DFT results

crystal  symmetry  theory  remark  result
C₁₆H₁₅CdClN₂O₂S  P-1, no. 2  r²SCAN+rVV10  -  first-neighbor distance r(Cd–O) 2.22 Å; first-neighbor distance r(H–Cl) 2.48 Å
W8Ru  I4/mmm  DFT-r2SCAN  metallic, and in good metals electrons carry most of the heat  Pugh's ratio B/G 2.21; compressional wave velocity 5.24 km s⁻¹; transverse sound velocity 2.79 km s⁻¹; average sound velocity 3.11 km s⁻¹; Debye characteristic temperature 370 K; minimum lattice thermal conductivity κ<sub>min</sub> 0.96 W/mK